Within r2SCAN+rVV10, Co₂B(110) covered by La₂BiO₂(101) is found to have a work of separation of 2.44 J/m², a shortest distance across of 2.10 Å and a contact potential of -1.38 eV.

R-3m RbLaS2(10-14) on I-42d CuGaS2(110) was studied in r2SCAN+rVV10, where its work of separation equals 0.541 J/m², its shortest distance across equals 2.30 Å and its interface dipole equals -1.80 eV.

Within r2SCAN+rVV10, BaO(100) covered by CdTe(110) is found to have a work of separation of 0.458 J/m², a shortest distance across of 2.18 Å and an interface dipole of 2.02 eV.

Cr₅B₃(101) covered by Sn(110) was studied in r2SCAN+rVV10, where its work of separation equals 2.74 J/m², its shortest distance across equals 2.39 Å and its contact potential equals 0.0209 eV.

Within r2SCAN+rVV10, Pm-3m CsBr(110) on P-3m1 TiS2(0001) is found to have a work of separation of 0.283 J/m², a shortest distance across of 3.60 Å and an interface dipole of -0.551 eV.

Within r2SCAN+rVV10, Rh(111) on corundum-type Al₂O₃(011̄2) (remark: this method failed a lab check: a work of adhesion's change between two substrates) is found to have a work of separation of 1.53 J/m², a work of adhesion (at most twice the metal's surface energy) of 1.53 J/m² and a contact angle of 115 degrees.

Within r2SCAN+rVV10, Na(110) on TaN-ended Ta₂N(1̄21̄1) is found to have a work of separation of 1.12 J/m², a work of adhesion (at most twice the metal's surface energy) of 0.526 J/m², a contact angle of 0 degrees and a spacing of 2.62 Å.

Ba₂ZnN₂(001) covered by Au(100) was studied in r2SCAN+rVV10 (remark: this method failed a lab check: work of separation), where its work of separation equals 1.21 J/m².

Within r2SCAN+rVV10, Cmcm V2B3(010) on Fm-3m Cu(111) is found to have a work of separation of 3.64 J/m², a shortest distance across of 2.38 Å and a contact potential of -0.910 eV.

Within r2SCAN+rVV10, FeB(210) covered by Ti₃AlN(100) is found to have a work of separation of 4.09 J/m², a shortest distance across of 2.15 Å and a contact potential of -0.841 eV.

Ge(111) covered by AlF₃(011̄2), coincidence cell 3 was studied in r2SCAN+rVV10, where its work of separation equals 0.663 J/m², its shortest distance across equals 2.00 Å and its interface dipole equals 1.44 eV.

Within r2SCAN+rVV10, TaSi₂(101̄0) covered by NiSi₂(110) is found to have a work of separation of 3.03 J/m², a shortest distance across of 2.24 Å and a contact potential of 0.925 eV.

Within r2SCAN+rVV10, CaZrO₃(010) covered by BiOCl(001) is found to have a work of separation of 0.614 J/m², a shortest distance across of 2.80 Å and an interface dipole of -0.453 eV.

Within r2SCAN+rVV10, GaGeTe(0001) covered by SiO₂(001) [P4₁2₁2] is found to have a work of separation of 0.506 J/m², a shortest distance across of 2.48 Å and an interface dipole of 2.83 eV.

CaSe(100) covered by KCuO₂(010) was studied in r2SCAN+rVV10, where its work of separation equals 0.231 J/m², its shortest distance across equals 3.16 Å and its interface dipole equals -0.847 eV.

ThOS(001) covered by Ca(100) was studied in r2SCAN+rVV10 (remark: this method failed a lab check: work of separation), where its work of separation equals 1.13 J/m².

V₃Ge(110) covered by Fe(110) was studied in r2SCAN+rVV10, where its work of separation equals 5.23 J/m², its shortest distance across equals 2.25 Å and its contact potential equals 1.34 eV.

Within r2SCAN+rVV10, I4/mcm BaTe2(101) on F-43m LiAlGe(110) is found to have a work of separation of 0.990 J/m², a shortest distance across of 2.64 Å and an interface dipole of 0.469 eV.

Within r2SCAN+rVV10, SnO₂(101) covered by Hf(101̄1) (remark: this method failed a lab check: work of separation) is found to have a work of separation of 5.80 J/m².

Within r2SCAN+rVV10, AlInP₂(100) [zincblende (110)] covered by BiTi₈O₇(010) (remark: this method failed a lab check: work of separation) is found to have a work of separation of 0.981 J/m².

Pm-3m BaZrO3(100) on Cmcm InBr(010) was studied in r2SCAN+rVV10, where its work of separation equals 0.564 J/m², its shortest distance across equals 2.45 Å and its interface dipole equals -0.483 eV.

cubic ZnS(110) covered by Sb₂Te(0001) was studied in r2SCAN+rVV10 (remark: this method failed a lab check: work of separation), where its work of separation equals 0.314 J/m².

RbAu(110) covered by Au(110) was studied in r2SCAN+rVV10 (remark: this method failed a lab check: work of separation), where its work of separation equals 1.39 J/m².

SrTiO₃(100) covered by SrZnF₄(001) was studied in r2SCAN+rVV10, where its work of separation equals 1.35 J/m², its shortest distance across equals 2.02 Å and its interface dipole equals 0.375 eV.

Within r2SCAN+rVV10, Ag(111) on Ti-ended Ti2AlN(0001) (211 MAX structure) is found to have a work of separation of 3.40 J/m², a work of adhesion (at most twice the metal's surface energy) of 2.48 J/m², a contact angle of 0 degrees and a spacing of 2.29 Å.

Within r2SCAN+rVV10, SnO₂(110) covered by Th₂N₂Te(101) is found to have a work of separation of 1.33 J/m², a shortest distance across of 2.05 Å and an interface dipole of -2.46 eV.

Fm-3m Pt(111) on Pna21 ZnSiN2(100) was studied in r2SCAN+rVV10 (remark: this method failed a lab check: work of separation), where its work of separation equals 2.34 J/m².

Within r2SCAN+rVV10, Ca₄Sb₂O(001) covered by Ni(100) (remark: this method failed a lab check: work of separation) is found to have a work of separation of 1.85 J/m².

Within r2SCAN+rVV10, BaSnO₃(110) covered by cubic ZrO₂(110) is found to have a work of separation of 1.75 J/m², a shortest distance across of 1.98 Å and an interface dipole of -0.614 eV.

Within r2SCAN+rVV10, SiC₂N₄(110) covered by Sc₂S₃(001) is found to have a work of separation of 0.775 J/m², a shortest distance across of 2.05 Å and an interface dipole of -0.822 eV.

Dy₂O₃(110) covered by AlInAs₂(112) [zincblende (110)] was studied in r2SCAN+rVV10, where its work of separation equals 0.956 J/m², its shortest distance across equals 1.78 Å and its interface dipole equals 2.21 eV.

Within r2SCAN+rVV10, BiOF(001) covered by ErNiSb(110) is found to have a work of separation of 1.46 J/m², a shortest distance across of 2.10 Å and an interface dipole of -0.485 eV.